First-principles data

Calculations on a vacuum-separated Hf0.5Zr0.5O2 (101) slab containing 8 cation planes and constructed from the non-centrosymmetric orthorhombic structure (space group Pca2_1) (polarization along c, alternating Hf/Zr cation planes, biaxially strained by +1.5%, bare surfaces) with LDA on r2SCAN+rVV10 geometries (remark: not checked against measurements; includes the effect of the field from its faces' net charge; it may have no barrier to the lower form; only metastable) yield a surface excess energy per unit area, averaged over both sides and referenced to the equally strained crystal of 1.929 J m⁻² and a total energy minus that of the strain-free bulk P21/c structure of 649.6 meV per cation.
Calculations on a free-standing (001) film of 6 cation layers cut from polar orthorhombic (Pca21) ZrO2 (polar axis c, with 2 HCl taken up on each face per 27 Å² cell, faces named by its polarization as cut) with LDA on r2SCAN+rVV10 geometries (remark: not checked against measurements; the film left that phase as it relaxed, and what it became depends on the search) yield a surface excess energy per unit area relative to the parent crystal and gaseous HCl at 0 K, averaged over both sides of -0.491 J m⁻² and an E − E_ref (ref.: bulk monoclinic P21/c with isolated HCl at 0 K) of -96.3 meV per cation.
Calculations on a free-standing (001) film of 6 cation layers cut from polar orthorhombic (Pca21) HfO2 (polar axis c, with 3 H2O taken up on each face per 26 Å² cell, faces named by its polarization as cut) with PBEsol on r2SCAN+rVV10 geometries (remark: not checked against measurements; the film left that phase as it relaxed, and what it became depends on the search) yield a surface excess energy per unit area relative to the parent crystal and gaseous H2O at 0 K, averaged over both sides of -0.527 J m⁻² and an E − E_ref (ref.: bulk monoclinic P21/c with isolated H2O at 0 K) of -83.6 meV per cation.